Simulation summary

According to r2SCAN meta-GGA, monoclinic Fe₂Co₅Ni₅ (No. 12) has a lowest E_f (antisite pair) of -0.04 eV.
According to HSE06 hybrid DFT, tetragonal Cu₄ZrS₄ (No. 121) has a lowest E_f (antisite pair) of 1.75 eV.
According to r2SCAN meta-GGA, monoclinic VMoSi₄ (No. 3) has a lowest E_f (antisite pair) of -0.08 eV.
At the r2SCAN meta-GGA level, Co5Pt4 (I4/mmm) shows a lowest E_f (antisite pair) of 0.22 eV.